At the DFT-PBE level, the (11-20) surface plane of In2GaAs3 (indium gallium arsenide) in P3m1, #156 (4.3 Å thin film) shows a γ_surf of 0.35 J/m².
At the DFT (LDA) level, the (100) surface of YSc2InN4 in I-4m2 (11.6 Å film) (remark: doubtful: it includes the strain energy of another functional's geometry) shows a γ_surf of 1.29 J/m².
At the EAM (force field) level, the (100) surface of NiCu2 in Immm (5.0 Å film) shows a γ_surf of 2.59 J/m².
At the DFT-PBEsol level, a delta-Ni2Si(100) slab (7.4 Å thin film) shows a γ_surf of 2.14 J/m².